compound  space group  theory  K$_{0}$ [GPa]
Y$_{3}$DyS$_{6}$  P2$_{1}$/m, #11  r2SCAN+rVV10  88
Sr3V2O8  R-3  r2SCAN meta-GGA  89
Ga$_{3}$Pt$_{4}$Cs  P4/mmm, #123  r2SCAN+rVV10  51
B$_{3}$C$_{17}$  R$\bar{3}$, #148  r2SCAN meta-GGA  352